DFT results

Crystal  Space group  Case  Method  Ionization energy [eV]
rubidium indium oxide Rb2In4O7  P-31m  (11-20)-oriented surface  r²SCAN  5.5
ordered CdSe0.8S0.2 (11-20)  P3m1  -  r²SCAN+rVV10  6.1